| crystal | space group | case | method | remark | result |
|---|---|---|---|---|---|
| CrGa | P4/nmm | - | PBEsol | - | average DOS within approximately ±0.2 eV of the Fermi level 0.501 states/eV per atom; Fermi velocity averaged over the Fermi surface 3.613 10⁵ m/s; G_VRH 82.37 GPa; E_Hill 212.6 GPa; single-crystal elastic constant C11 281.7 GPa; single-crystal elastic constant C12 120.1 GPa |
| Sc4SbTe4 | C2/m | ε_[001] = +1%, uniaxial | r²SCAN | - | average DOS within approximately ±0.2 eV of the Fermi level 0.327 states/eV per atom; strain energy Es 0.541 meV/atom; longitudinal stress in uniaxial tension (+) or compression (−) 0.600 GPa |
| Ta2PtSi2 | Immm | keeping the Zr2PtSi2 lattice | OFR2 | - | average DOS within approximately ±0.2 eV of the Fermi level 0.343 states/eV per atom |
| Mo2Ga2C | P63/mmc | ε_[0001] = -0.8%, uniaxial | optPBE-vdW | - | average DOS within approximately ±0.2 eV of the Fermi level 0.445 states/eV per atom; strain energy Es 0.738 meV/atom; longitudinal stress in uniaxial tension (+) or compression (−) -2.201 GPa |
| YGe3 | Cmcm | external pressure of 6 GPa | r2SCAN+D3(BJ)-ATM | - | average DOS within approximately ±0.2 eV of the Fermi level 0.270 states/eV per atom |
| WMoRuNi | Pmm2 | - | LDA | - | average DOS within approximately ±0.2 eV of the Fermi level 0.967 states/eV per atom; Fermi velocity averaged over the Fermi surface 3.432 10⁵ m/s |
| Ti5Ir3 | Im-3m | - | HSE06 | - | average DOS within approximately ±0.2 eV of the Fermi level 0.674 states/eV per atom; G_VRH 73.15 GPa; E_Hill 197.5 GPa; single-crystal elastic constant C11 298.3 GPa; single-crystal elastic constant C12 179.8 GPa; single-crystal elastic constant C44 84.26 GPa |
| PdTe2 | P-3m1 | (10-10) plane strained biaxially by +3%, remaining dimensions unchanged | HSE06 | - | average DOS within approximately ±0.2 eV of the Fermi level 0.364 states/eV per atom; Fermi velocity averaged over the Fermi surface 6.271 10⁵ m/s; strain energy Es 16.43 meV/atom; direction-averaged in-plane stress σip (positive for tension) 3.230 GPa |
| ScPt2Cd | P4/mmm | external pressure of 20 GPa | WC+SOC | - | average DOS within approximately ±0.2 eV of the Fermi level 0.240 states/eV per atom; Fermi velocity averaged over the Fermi surface 8.079 10⁵ m/s |
| Sr2RuAlO6 | Fm-3m | - | PBEsol | not the ground state | average DOS within approximately ±0.2 eV of the Fermi level 0.340 states/eV per atom; spin polarisation near the Fermi level 9.45 %; largest atomic spin magnetic moment 1.497 μB |
| Mn4GaSi3 | R3 | - | r²SCAN | - | average DOS within approximately ±0.2 eV of the Fermi level 0.365 states/eV per atom; spin polarisation near the Fermi level -60.14 %; largest atomic spin magnetic moment 2.547 μB |
| Nb6MoRu | Pmmm | - | HSE06 | - | average DOS within approximately ±0.2 eV of the Fermi level 0.549 states/eV per atom |
| Hf2Ti2PdCu | Cmmm | ε_biax = -1.2% in the (001) plane | r²SCAN | - | average DOS within approximately ±0.2 eV of the Fermi level 0.610 states/eV per atom; strain energy Es 2.971 meV/atom; direction-averaged in-plane stress σip (positive for tension) -2.138 GPa |
| Ir7Ni2 | P-31m | on the lattice of Co7Ni2 | HISS | - | average DOS within approximately ±0.2 eV of the Fermi level 0.613 states/eV per atom |
| TaPd | P4/nmm | ε_[100] = +1%, uniaxial | HSE06 | - | average DOS within approximately ±0.2 eV of the Fermi level 0.341 states/eV per atom; Fermi velocity averaged over the Fermi surface 7.072 10⁵ m/s |
| RuCu5 | P4/mmm | - | BEEF-vdW | - | average DOS within approximately ±0.2 eV of the Fermi level 0.653 states/eV per atom |